Calculated properties

Compound  Space group  Case  Method  Remark  net spin moment [μ_B/atom]  expt.
TiSi2 (titanium disilicide)  #225  -  r2SCAN meta-GGA  -  0.27  -
VGaCGe  #156  at 3 GPa  revPBE  doubtful  0.15  -
MnTe (manganese telluride)  #225  -  DFT (PBEsol)  not the ground state  2.15  -
PbFe2TiO6  R3  +1% biaxial strain in the (0001) plane, other dimensions held  PBE+U  -  0.00  -
MnRb3Ge2O7  #15  -  r2SCAN meta-GGA  -  0.31  -
Mn3AlC  Pm-3m  -  revPBE  -  0.79  saturation moment per atom 0.756 μB
MoW2VSe8  #187  -  PBE+D3(BJ)  -  0.07  -
MoCo2Ba3O9  #194  -  r2SCAN meta-GGA  -  0.00  -